The (001) surface of Ca2Ir2GaAl in C2/c, monoclinic (6.2 Å film) was studied in DFT (PBEsol), where its work function Φ equals 3.7 eV. The (100) surface of TiV5 in Cmmm (4.3 Å film) was studied in HSE06 hybrid DFT, where its work function Φ equals 4.4 eV. The (11-20) surface of Ta2Nb2CN in P3m1, trigonal (9.3 Å film) was studied in r2SCAN meta-GGA, where its work function Φ equals 3.5 eV. The (110) surface of AgZnTe2 in I-42d, tetragonal (8.8 Å film) was studied in vdW-DF2, where its work function Φ equals 5.6 eV. Within DFT (PBEsol), the (100) surface of WCoPt2 in I4/mmm (7.5 Å film) is found to have a work function Φ of 5.3 eV. Within DFT (PBEsol), the (110) surface of Au5Cu4Ge in P4/mmm (8.8 Å film) is found to have a work function Φ of 5.0 eV. Within WC, the (11-20) surface of TiTa2Ru4Al in R-3m, rhombohedral (10.9 Å film) is found to have a work function Φ of 4.4 eV. Within r2SCAN meta-GGA, the (101) surface of Rh2AgZn3 in P4/mmm, tetragonal (11.5 Å film) is found to have a work function Φ of 4.1 eV. A neutral V_Hf center (site 3 of 3) in a sheet of ordered HfS0.5Se1.5 (36-atom cell) was studied in HSE06 hybrid DFT (remark: doubtful), where its work function Φ equals 6.2 eV. Within HSE06 hybrid DFT, the (10-10) surface of HfN in P63/mmc, hexagonal (8.1 Å film) is found to have a work function Φ of 3.9 eV. In the lab, HfN (Fm-3m) shows a work function of 3.7 eV. A slab cut parallel to the (100) plane of PdZrSb2 (about 8 Å thick (on the ordered crystal's own axes)) was studied in HSE06 hybrid DFT, where its work function Φ equals 4.4 eV. The (11-20) surface of MgZr3Rh4 in R-3m, rhombohedral (9.1 Å film) was studied in HSE03, where its work function Φ equals 4.1 eV. Within HSE06+D3(BJ), a two-dimensional structure of Nb3Te2 in I4/mmm, tetragonal (2 layers) (remark: doubtful) is found to have a work function Φ of 3.8 eV. Within DFT (PBEsol), the (11-20) surface of Ta2AlC in R3m (6.1 Å film) is found to have a work function Φ of 3.8 eV. The (10-10) surface of NiCuSn6 in R-3, rhombohedral (8.9 Å film) was studied in HSE06 hybrid DFT (remark: doubtful: the cells may differ in a second way, such as a distortion that only some of them made, so their differences needn't come from the stated change), where its work function Φ equals 4.2 eV. The (11-20) surface of Zr2TiNbN4 in P-6m2, hexagonal (6.1 Å film) was studied in r2SCAN meta-GGA, where its work function Φ equals 3.8 eV. Within r2SCAN meta-GGA, a (11-20) film of BaAuGa2 (about 9 Å thick (on the ordered crystal's own axes), with Cd for the outermost Ga) is found to have a work function Φ of 3.4 eV. Within DFT (PBEsol), the (110) surface of Ti5CN4 in I4/mmm, tetragonal (4.2 Å film) is found to have a work function Φ of 2.9 eV. Within HSE06 hybrid DFT, the (100) surface of SrRhCoSi2 in I-4m2 (6.0 Å film) is found to have a work function Φ of 3.6 eV. Within DFT (PBEsol), the (110) surface of HfPdNi in I4mm (4.6 Å film) is found to have a work function Φ of 4.2 eV. The (11-20) surface of Ti4CP2N in P-3m1, trigonal (7.8 Å film) was studied in HSEsol, where its work function Φ equals 4.1 eV. Within r2SCAN meta-GGA, the (10-10) surface of Zr3Co2Cu3 in P-62m, hexagonal (17.0 Å film) is found to have a work function Φ of 3.7 eV. Within r2SCAN meta-GGA, the (110) surface of Zr8N2O3 in C2/m (11.0 Å film) is found to have a work function Φ of 3.1 eV. Within r2SCAN+rVV10, the (10-10) surface of AuNiBi2 in P-3m1 (7.5 Å film) is found to have a work function Φ of 4.4 eV.